Within hybrid DFT (HSE06), the S–Zn complex (S_{Si}–Zn_{Si}) in elemental silicon-I (charge +1, spin 1/2, about Cs symmetry, nucleus: S with 3 Si at 2.34 to 2.35 Å and 1 Zn at 2.59 Å, part of the defect, 4.03 Å from the atom with the most spin) (remark: probably depends on the cell's size; the isotropic part lacks core polarization) is found to have a principal ³³S hyperfine value (smallest in size) of -0.70 MHz, a principal ³³S hyperfine value (middle in size) of -2.25 MHz and a principal ³³S hyperfine value (largest in size) of -2.51 MHz.